Simulation summary

crystal; symmetry; system; theory; remark; result
Co4Fe5Ni; P2/m; -; EAM (force field); doubtful; "shear modulus (Hill average) 62.66 GPa; Young's modulus (Hill average) 168.0 GPa; Poisson's ratio (Hill average) 0.340; longitudinal speed of sound in a polycrystal 5.567 km/s; transverse speed of sound in a polycrystal 2.739 km/s; elastic Debye temperature 406.8 K"
WZn7; Fm-3m; -; PET-OMAD-S (machine-learned potential); -; "shear modulus (Hill average) 45.19 GPa; Young's modulus (Hill average) 120.0 GPa; elastic constant C11 156.8 GPa; elastic constant C12 95.27 GPa; elastic constant C44 58.46 GPa; Poisson's ratio (Hill average) 0.327"
TiNi7; P-6m2; -; PET-OMat-S (machine-learned potential); -; "shear modulus (Hill average) 73.85 GPa; Young's modulus (Hill average) 196.6 GPa; elastic constant C11 302.8 GPa; elastic constant C12 155.6 GPa; elastic constant C13 119.5 GPa; elastic constant C33 346.3 GPa"
ordered HgSe0.75S0.25; P-43m; -; GGA-PBEsol; -; "shear modulus (Hill average) 14.27 GPa; Young's modulus (Hill average) 39.31 GPa; elastic constant C11 63.80 GPa; elastic constant C12 48.41 GPa; elastic constant C44 21.55 GPa; Poisson's ratio (Hill average) 0.378"
AuCuTe; Cmcm; -; MACE-MPA-0 (machine-learned potential); -; "shear modulus (Hill average) 11.37 GPa; Young's modulus (Hill average) 30.99 GPa; Poisson's ratio (Hill average) 0.362; longitudinal speed of sound in a polycrystal 2.400 km/s; transverse speed of sound in a polycrystal 1.116 km/s; elastic Debye temperature 130.6 K"
PbHg2STe2; P3m1; -; r²SCAN; -; "shear modulus (Hill average) 11.20 GPa; Young's modulus (Hill average) 29.72 GPa; elastic constant C11 62.70 GPa; elastic constant C12 40.85 GPa; elastic constant C13 10.85 GPa; elastic constant C33 34.04 GPa"
ZrRuFeSn; P-43m; -; SevenNet-l3i5 (machine-learned potential); -; "shear modulus (Hill average) 32.05 GPa; Young's modulus (Hill average) 90.72 GPa; highest zone-centre vibration of the computed cell 201.6 cm⁻¹; energy relative to the F-43m order 81.05 meV/atom; Poisson's ratio (Hill average) 0.415; longitudinal speed of sound in a polycrystal 4.892 km/s"
HfRh5; Cmmm; -; MACE-MPA-0 (machine-learned potential); -; "shear modulus (Hill average) 110.7 GPa; Young's modulus (Hill average) 285.4 GPa; Poisson's ratio (Hill average) 0.289; longitudinal speed of sound in a polycrystal 5.392 km/s; transverse speed of sound in a polycrystal 2.936 km/s; elastic Debye temperature 395.9 K"
C5H8Cl8Ta2O5; P21/c; -; PET-OMat-S+D3(BJ) (machine-learned potential); -; "shear modulus (Hill average) 6.21 GPa; Young's modulus (Hill average) 15.49 GPa; Poisson's ratio (Hill average) 0.247"
NbMnFeGa; P-43m; -; MACE-MPA-0 (machine-learned potential); -; "shear modulus (Hill average) 91.63 GPa; Young's modulus (Hill average) 235.8 GPa; elastic constant C11 261.5 GPa; elastic constant C12 145.5 GPa; elastic constant C44 124.5 GPa; Poisson's ratio (Hill average) 0.287"
ordered Ge0.8Sn0.2S0.2Te0.8; R-3m; -; PET-OMAD-S (machine-learned potential); -; "shear modulus (Hill average) 28.37 GPa; Young's modulus (Hill average) 72.12 GPa; elastic constant C11 87.58 GPa; elastic constant C12 27.63 GPa; elastic constant C13 42.42 GPa; elastic constant C33 72.26 GPa"
NbMnGa; I4mm; -; MACE-MPA-0 (machine-learned potential); -; "shear modulus (Hill average) 45.61 GPa; Young's modulus (Hill average) 122.9 GPa; elastic constant C11 182.2 GPa; elastic constant C12 124.4 GPa; elastic constant C13 118.0 GPa; elastic constant C33 140.9 GPa"
COTe; R3m; -; rVV10; -; "shear modulus (Hill average) 5.03 GPa; Young's modulus (Hill average) 12.72 GPa; elastic constant C11 12.66 GPa; elastic constant C12 5.00 GPa; elastic constant C13 2.83 GPa"
TbPtAs; F-43m; -; PET-OMat-S (machine-learned potential); -; "shear modulus (Hill average) 37.94 GPa; Young's modulus (Hill average) 101.4 GPa; elastic constant C11 149.2 GPa; elastic constant C12 80.21 GPa; elastic constant C44 40.42 GPa; Poisson's ratio (Hill average) 0.336"
PbO; Pnma; -; rev-vdW-DF2; doubtful: the cell is unstable against strain in DFT; "shear modulus (Hill average) 8.13 GPa; Young's modulus (Hill average) 21.99 GPa; Poisson's ratio (Hill average) 0.353"
Hf2Ga3; P-1; -; PET-MAD-S 1.6 (machine-learned potential); -; "shear modulus (Hill average) 50.29 GPa; Young's modulus (Hill average) 130.4 GPa; Poisson's ratio (Hill average) 0.296; longitudinal speed of sound in a polycrystal 4.064 km/s; transverse speed of sound in a polycrystal 2.188 km/s; elastic Debye temperature 278.0 K"
Mg2AgAlTe4; I-42m; -; GGA-PBEsol; -; "shear modulus (Hill average) 13.74 GPa; Young's modulus (Hill average) 37.21 GPa; elastic constant C11 54.12 GPa; elastic constant C12 36.85 GPa; elastic constant C13 36.53 GPa"
Y2GaAl4Si; Amm2; -; SevenNet-l3i5 (machine-learned potential); doubtful: it relaxed to a cell whose proportions differ from the given one's by over 8%; "shear modulus (Hill average) 28.25 GPa; Young's modulus (Hill average) 75.99 GPa; Poisson's ratio (Hill average) 0.345; longitudinal speed of sound in a polycrystal 5.357 km/s; transverse speed of sound in a polycrystal 2.606 km/s; elastic Debye temperature 325.9 K"
Li2MgSiTe4; I-4; at the lattice parameters of Li2MgGeTe4; GGA-PBEsol; -; "shear modulus (Hill average) 9.67 GPa; Young's modulus (Hill average) 25.71 GPa; elastic constant C11 34.16 GPa; elastic constant C12 18.24 GPa; elastic constant C13 22.21 GPa"
Ca4ZnCu5In2; Amm2; -; PET-OMAD-S (machine-learned potential); -; "shear modulus (Hill average) 26.56 GPa; Young's modulus (Hill average) 69.52 GPa; Poisson's ratio (Hill average) 0.309; longitudinal speed of sound in a polycrystal 4.131 km/s; transverse speed of sound in a polycrystal 2.173 km/s; elastic Debye temperature 271.0 K"
MnPtSe4; C2/m; -; BEEF-vdW; doubtful: it relaxed to a cell whose proportions differ from the given one's by over 8%; "shear modulus (Hill average) 11.39 GPa; Young's modulus (Hill average) 28.22 GPa; largest spin moment on one atom 3.152 μB; Poisson's ratio (Hill average) 0.239"
Mo2Cu3Ni3; P-6m2; -; PET-OMat-S (machine-learned potential); -; "shear modulus (Hill average) 56.64 GPa; Young's modulus (Hill average) 154.6 GPa; elastic constant C11 263.3 GPa; elastic constant C12 175.4 GPa; elastic constant C13 130.9 GPa; elastic constant C33 320.9 GPa"
Sr2GePtO6; Fm-3m; -; PET-OMAD-S (machine-learned potential); -; "shear modulus (Hill average) 92.11 GPa; Young's modulus (Hill average) 232.2 GPa; elastic constant C11 300.9 GPa; elastic constant C12 91.94 GPa; elastic constant C44 84.67 GPa; Poisson's ratio (Hill average) 0.261"
NaMgYI6; P312; -; SevenNet-l3i5+D3(BJ) (machine-learned potential); -; "shear modulus (Hill average) 7.81 GPa; Young's modulus (Hill average) 20.89 GPa; elastic constant C11 34.86 GPa; elastic constant C12 18.44 GPa; elastic constant C13 14.80 GPa; elastic constant C33 28.24 GPa"
LiVPtZn; F-43m; -; PET-OMat-S+D3(BJ) (machine-learned potential); -; "shear modulus (Hill average) 65.30 GPa; Young's modulus (Hill average) 173.4 GPa; elastic constant C11 204.9 GPa; elastic constant C12 149.9 GPa; elastic constant C44 115.0 GPa; Poisson's ratio (Hill average) 0.328"
RhCu7; Fm-3m; -; PET-MAD-S 1.6 (machine-learned potential); -; "shear modulus (Hill average) 61.38 GPa; Young's modulus (Hill average) 162.2 GPa; elastic constant C11 195.3 GPa; elastic constant C12 128.8 GPa; elastic constant C44 92.45 GPa; Poisson's ratio (Hill average) 0.321"
GeCu3O4; Pc; -; SevenNet-0 (machine-learned potential); -; "shear modulus (Hill average) 15.06 GPa; Young's modulus (Hill average) 41.93 GPa; Poisson's ratio (Hill average) 0.392; longitudinal speed of sound in a polycrystal 3.931 km/s; transverse speed of sound in a polycrystal 1.657 km/s; elastic Debye temperature 241.1 K"
SrBa3Au4; P3m1; on the lattice of SrCa3Au4; PET-OMAD-S (machine-learned potential); -; "shear modulus (Hill average) 10.77 GPa; Young's modulus (Hill average) 28.35 GPa; elastic constant C11 90.08 GPa; elastic constant C12 66.18 GPa; elastic constant C13 20.95 GPa; elastic constant C33 9.38 GPa"
HgZn4SSe4; I-4m2; -; Stillinger-Weber (force field); -; "shear modulus (Hill average) 26.42 GPa; Young's modulus (Hill average) 69.91 GPa; elastic constant C11 99.15 GPa; elastic constant C12 42.83 GPa; elastic constant C13 52.84 GPa; elastic constant C33 96.86 GPa"
MnCoZn4; Immm; -; MACE-MPA-0 (machine-learned potential); -; "shear modulus (Hill average) 52.23 GPa; Young's modulus (Hill average) 135.4 GPa; Poisson's ratio (Hill average) 0.297; longitudinal speed of sound in a polycrystal 4.842 km/s; transverse speed of sound in a polycrystal 2.604 km/s; elastic Debye temperature 363.6 K"
Mg4RhHg2Ag; R-3m; -; SevenNet-0 (machine-learned potential); -; "shear modulus (Hill average) 11.56 GPa; Young's modulus (Hill average) 32.82 GPa; elastic constant C11 94.74 GPa; elastic constant C12 58.13 GPa; elastic constant C13 52.36 GPa; elastic constant C33 99.77 GPa"
RhZn7; Fm-3m; -; MACE-MPA-0 (machine-learned potential); -; "shear modulus (Hill average) 34.03 GPa; Young's modulus (Hill average) 91.14 GPa; elastic constant C11 124.5 GPa; elastic constant C12 79.34 GPa; elastic constant C44 44.80 GPa; Poisson's ratio (Hill average) 0.339"